crystal & space group & case & theory & result \\
\hline
ScTeI & Pmmn & - & r2SCAN+rVV10 & density 4.93 g/cm3; E$_{compound}$ − E$_{competing}$ phases 5 meV/atom; atomization energy per atom 4.16 eV atom⁻¹ \\
ScZr$_{2}$Br$_{2}$Cl$_{5}$ & C2 & - & HSE06 & computed min. direct gap 0.70 eV \\
Cs$_{2}$CuF$_{4}$ & Cmce & - & r2SCAN+rVV10 & density 5.11 g/cm3; E$_{compound}$ − E$_{competing}$ phases -42 meV/atom; atomization energy per atom 3.92 eV atom⁻¹ \\
FeZn & P4/mmm & - & PBE & E$_{form}$ 0.00 eV atom⁻¹ \\
La2MnH7 & R-3m & - & DD-r2SCANH with spin-orbit coupling & computed energy band gap 2.66 eV \\
MnO$_{2}$ & P2/m & - & r2SCAN+U & net magnetic moment μ 0.67 Bohr magnetons per atom \\
LuMn$_{2}$Si$_{2}$ & I4/mmm & - & PBE & volume 15.2 A^3/atom \\
Cs$_{2}$CuVS$_{4}$ & Fddd & - & r2SCAN+rVV10 & energy released on O$_{2}$ uptake 4.55 eV per molecule; first-step gravimetric O$_{2}$ capacity 12.2 % \\
Ni$_{3}$Zn & P6$_{3}$/mmc & - & r²SCAN & largest atomic magnetic moment 0.56 Bohr magnetons; magnetization 0.40 T; magnitude of the spin polarisation of the Fermi-level density of states 61 %; FM stabilisation energy against the most favourable competing order 24 meV per magnetic atom \\
CaUTiO$_{6}$ & P4/nmm & no spin & r2SCAN+U & E$_{form}$ -3.27 eV atom⁻¹ \\
Cr$_{5}$O$_{12}$ & Fmm2 & - & r2SCAN+rVV10 & compression modulus 41 GPa \\
K$_{11}$Cd$_{2}$Sb$_{5}$ & P$\bar{1}$ & - & r2SCAN+rVV10 & net magnetic moment μ 0.00 Bohr magnetons per atom \\